Calculated properties

PBEsol run on Pd5ZnSe (P4/mmm), Cu substituting for Pd (12-fold site), 1 in 20 finished: density of states within about 0.4 eV of the Fermi level = 0.326 states/eV per atom
r2SCAN run on Ga8Pt6Ge (R-3) finished: volume = 17 Å³/atom
r2SCAN run on GaZnPdSr (R3m) finished: lattice constant a = 4.381 Å, lattice constant c = 16.43 Å
PET-OMat-S (machine-learned potential) run on GaNiYb (Pnma), (001) slab, 7.3 Å film finished: surface energy = 1.4 J/m2
PBEsol run on ordered Hf0.25Zr0.5Ti0.25O2 (Imm2) finished: density = 6.175 g/cm³, mean distance to the nearest neighbour = 2.012 Å, lattice constant a = 6.756 Å, lattice constant b = 6.758 Å, lattice constant c = 6.323 Å, mean distance from Hf to its 6 nearest neighbours = 2.071 Å
r2SCAN+D3(BJ) run on ordered Hf0.5Ti0.5Se1.75Te0.25 (Pm), ultrathin sheet, 1 layer finished: density of states within about 0.2 eV of the Fermi level = 0.200 states/eV per atom
PET-OMat-S (machine-learned potential) run on Au3Rh2NiAg6 (Cmmm) finished: bulk modulus = 120 GPa
PBEsol run on BiCuPd6 (P4/mmm), neutral antisite palladium on the bismuth sublattice, 32-atom cell finished: density of states within about 0.4 eV of the Fermi level = 0.983 states/eV per atom